Calculated properties

At the PBEsol+DMFT level, CoPbRhTi (R3m) (on the lattice of TiRhCoSn) shows a largest persistent d-electron local moment in the paramagnet of 0.921 μB, a largest unscreened (instantaneous) d-shell local moment of 1.567 μB and an effective mass enhancement of 2.435.